Simulation summary

| Compound | Space group | Theory | Softest optical mode frequency at q = 0 (negative if unstable) [cm⁻¹] |
|---|---|---|---|
| Ti4IrCu | P4/mmm | PBEsol | 97.61 |
| In3S2Se2 | C2/m, no. 12 | PET-OMat-S (machine-learned potential) | 48.85 |